formula	system	functional	remark	result
surface-hydroxylated m-HfO2(-111) (2.3 OH_t and 2.3 OH_br per nm²)	surface Hf atom (bonded to 6 O, and to Cl of the adsorbate; 1.8 Å below the adsorbate-free surface's top heavy atom; one of 2 alike) beside the adsorbed product of the step O-H* + ZrCl4 → O-ZrCl3* + HCl, 0.76 nm⁻² coverage	HSE06 ΔSCF on r²SCAN+rVV10 geometries	its lab check passed, but had no case like this; the product may have lower forms; less sure for a transition metal in a compound	binding energy offset of the hafnium 4f7/2 photoemission peak from the substrate's own peak 0.16 eV
α-cristobalite SiO2(101) surface with 4.9 single silanol groups per nm²	Hf atom (in HHfI2S; bonded to S and 2 I, and to 2 O of the surface) of the adsorbed product of the step O-HfI3* + H2S → O-HfI2(SH)* + HI (earlier: HfI4 binds at O-H and loses I as HI), 0.61 nm⁻² coverage	r²SCAN ΔSCF on r²SCAN+rVV10 geometries	not checked against measurements; the product may have lower forms; less sure for a transition metal in a compound	Hf 4f7/2 binding energy shift relative to Hf bonded to 4 I in gas-phase HfI4 -0.56 eV; Hf 4f7/2 CLS in the initial-state approximation, relative to Hf bonded to 4 I in an isolated HfI4 molecule -0.37 eV; final-state effect on the Hf 4f7/2 core-electron binding energy shift from Hf bonded to 4 I in gaseous HfI4 -0.19 eV